Computed values

Task: estimate the PBEsol on rescaled r²SCAN geometries result for an isolated [111] nanowire with a diameter of 1.52 nm, made of cubic Ir (Fm-3m, cubic) (85 atoms in one repeat length).
Answer: density of states at the Fermi level 1.14 states/(eV atom)